Calculated properties

1. NbMnFeAl (F-43m), neutral Al-on-Nb antisite, 32-atom cell: PBEsol+DMFT largest lasting moment of a d shell in the paramagnet 1.459 μB, largest instantaneous moment of a d shell 2.292 μB
2. Ni4Al (Imma, no. 74), (100) face, 7.6 Å slab: HSE06 net magnetic moment 0.52 μB/atom
3. VCu2 (I4/mmm, no. 139): WC density of states within about 0.2 eV of the Fermi level 0.855 states/eV per atom, mean Fermi velocity 3.966 10⁵ m/s
4. Au3Bi3In2 (Pmmm, no. 47): HSE06 volume 24.4 Å³/atom
5. Co2Pd3Ni2 (R3m, no. 160), (11-20) face, 3.9 Å slab: SevenNet-l3i5 (machine-learned potential) surface energy 1.71 J/m2
6. CaMgYZn (F-43m, no. 216), (110) face, 7.8 Å slab: LDA (remark: doubtful: it includes the strain energy of another functional's geometry) surface energy 0.89 J/m2
7. Hf3Zr3CN3 (Cm, no. 8): GGA-PBEsol density of states within about 0.4 eV of the Fermi level 0.534 states/eV per atom
8. Al5GaN2P3As (Cm, no. 8): MVS calculated band gap 0.97 eV
9. potassium tetrahydridoborate (KBH4) (P42/nmc, no. 137), zinc replacing boron, 1 out of 8: DD-RSH-CAM (remark: doubtful: the run may have ended in a false, metastable or unconverged electronic or spin state) calculated widest gap near the Fermi level 5.995 eV, calculated gap between filled and empty levels 0.000 eV
10. Sr4Hf3TiO12 (P-1, no. 2), arsenic replacing oxygen (AsO) (site 5 of 6), 1/24 substitution: N12 (remark: doubtful: it includes the strain energy of another functional's geometry) substitution energy 8.46 eV
11. TaAl2 (Pnma, no. 62), manganese replacing tantalum (MnTa), 1/8 substitution: HSE12s density of states within about 0.4 eV of the Fermi level 0.297 states/eV per atom, spin polarisation near the Fermi level -3.50 %, net spin moment of the cell 3.845 μB, largest spin moment on one atom 4.207 μB
12. Fe3Ni4Pd (Cmmm, no. 65): GGA-PBEsol density of states within about 0.4 eV of the Fermi level 0.851 states/eV per atom, spin polarisation near the Fermi level -49.69 %, largest spin moment on one atom 2.787 μB, magnetocrystalline anisotropy (positive for an easy axis) 0.006 meV/atom, magnetocrystalline anisotropy per volume (positive for an easy axis) 0.082 MJ/m³, orbital moment of the most magnetic element 0.050 μB
13. CdAt2 (R-3m, no. 166), neutral cadmium vacancy (VCd) (site 1 of 2), 24-atom supercell: r2SCAN+D3(BJ) mean outward shift of the defect site's first shell of neighbours -0.002 Å, largest shift of a host atom 0.039 Å
14. CrGe2F6 (P-1, no. 2), 2D slab, layer count 1: LDA+U net magnetic moment 0.44 μB/atom
15. PdNiIn3 (P-3m1, no. 164), (10-10) face, 3.8 Å slab: HSE06 (remark: doubtful: it includes the strain energy of another functional's geometry) surface energy 1.23 J/m2
16. Sc2HfIr2 (P-3m1), (11-20) surface, 8.9 Å film: r²SCAN calculated band gap 0.00 eV
17. InBiS2 (P2_1/m, no. 11), (100) face, 12.5 Å slab: rev-vdW-DF2 work function 4.72 eV
18. ullmannite-type IrSbS, bromine replacing sulfur (BrS), 1/8 substitution: AM05 (remark: doubtful: it includes the strain energy of another functional's geometry) substitution energy 2.09 eV
19. Co3Al3Si (R-3m), Ga substituting for Si, 1 in 4: r²SCAN density of states within about 0.4 eV of the Fermi level 0.381 states/eV per atom, spin polarisation near the Fermi level 21.93 %, largest spin moment on one atom 0.512 μB
20. ZrCuGe (I4/mmm, no. 139): GGA-PBEsol bulk modulus 146 GPa
21. Pb3SSe2 (P2_1/m, no. 11), (010) face, 8.5 Å slab: HSE06 mean distance to the nearest neighbour 2.789 Å, distance between the film's outermost nuclei 6.548 Å, shortest distance between two atoms 2.725 Å
22. Mg2Pd3Sn (P-3m1, no. 164): r²SCAN formation energy -0.70 eV/atom
23. V4Pt5Au (P4/mmm, no. 123): r²SCAN volume 14.5 Å³/atom
24. HfMoN2 (Pnma, no. 62): GGA-PBEsol (remark: without LO-TO splitting) highest zone-center phonon frequency 693 cm-1